DFT results

ωB97M-V//ωB97X-D3(BJ) gives the gas-phase dissociation PtCl2(PMe3)⁺ → PtCl(PMe3) + Cl⁺ (remark: not checked against measurements; includes a large, rough spin-orbit shift) a fragmentation energy at 0 K of 8.19 eV. ωB97M-V//ωB97X-D3(BJ) gives the gas-phase dissociation TiCl3(dmp)⁺ → TiCl2(dmp) + Cl⁺ (dmp: 3-dimethylaminopropyl) (remark: not checked against measurements; the ion is at best metastable) a fragmentation energy at 0 K of 8.27 eV. ωB97M-V//ωB97X-D3(BJ) predicts that the gas-phase dissociation CrO2H(NMe2)⁻ → CrO2(NMe2) + H⁻ (remark: not checked against measurements; unsure, as CCSD(T) disagrees; the double hybrid and the other functionals disagree) has a fragmentation energy at 0 K of 3.71 eV. ωB97M-V//ωB97X-D3(BJ) predicts that the gas-phase dissociation S(OH)(OtBu)⁺ → S(OtBu)⁺ (as loosely held pieces) + OH (remark: not checked against measurements) has a fragmentation energy at 0 K of 3.04 eV. ωB97M-V//ωB97X-D3(BJ) gives the gas-phase dissociation SiMe3(hfac)⁺ (in loosely held pieces) → SiMe3⁺ + hfac (hfac: hexafluoroacetylacetonato) (remark: not checked against measurements) a fragmentation energy at 0 K of 2.26 eV. ωB97M-V//ωB97X-D3(BJ) predicts that the gas-phase dissociation RhCp(NCMe)⁺ (rearranged) → Rh(NCMe)⁺ (rearranged) + Cp (NCMe: acetonitrile) (remark: not checked against measurements) has a fragmentation energy at 0 K of 3.52 eV. ωB97M-V//ωB97X-D3(BJ) gives the gas-phase dissociation YCp2(SH)⁺ → YCp(SH) + Cp⁺ (remark: not checked against measurements) a fragmentation energy at 0 K of 5.06 eV.